Computed values

Task: estimate the r²SCAN-D4/SMD//B3LYP-D4 result for the aqueous cleavage of the Sc-O bond of Sc(OH)2(H2O)-OSc(OH)2(H2O) (a cluster model of Sc2O3) by HF (3 further explicit waters, etchant at 1 mol/L, a path on which the metal first binds the new group) (remark: this method missed its lab check; the metal has fewer neighbors than in many solids, so may react far more easily than its film; the metal may hold too few waters; ωB97M-V's barriers on metals are below measured ones; forms with a further bridge, which can be much lower, were left out).
Answer: effective activation Gibbs energy at 25 °C (maximum rise above the lowest preceding minimum, reactants included) 34.1 kJ mol⁻¹ and log10 of the reaction rate per bond in 1/s from the Eyring equation at 25 °C with 1 M etchant 6.8

Q: What does TASK on r²SCAN+rVV10 geometries give for a shorted capacitor of polar (Pca21) ZrO2 (001) between W(110) electrodes (8 cation planes thick, bcc W strained to fit the film, abrupt single-domain model, polarization counted from cubic fluorite, with 1/2 O added for each outermost cation at its top interface) (remark: not checked against measurements; such voltages were far off in lab checks, mostly with the wrong sign)?
A: The built-in potential at zero displacement field (top minus bottom electron barrier) is -0.34 V.

Task: estimate the r²SCAN molecular dynamics result for the recoil ejection of N from the surface of NH2/NH-terminated amorphous Si3N4 after structural rearrangement (kick along the outward normal to the N atom, which has 3 N-Si bonds to the surface and lies 2.80 Å below the highest atom, 1.16 nm² cell at 0 K) (remark: not checked against measurements; a learned potential made the glass).
Answer: estimated outward translational energy of the desorbed N atom after a recoil of 11.79 eV 0.50 eV and estimated outward translational energy of the desorbed N atom after a recoil of 13.94 eV 2.94 eV

Task: estimate the r²SCAN ΔSCF result for an In atom (neighbours O at 2.14, 2.18, 2.19, 2.20, 2.26 and 2.28 Å; nearest metal In at 2.95 Å) in amorphous ternary oxide containing indium and zinc in a mole ratio of 2 to 1 (defect-free, quenched sample 6) (remark: not checked against measurements; a learned potential made the glass).
Answer: In 3d binding energy relative to the average for indium in the defect-free film -0.15 eV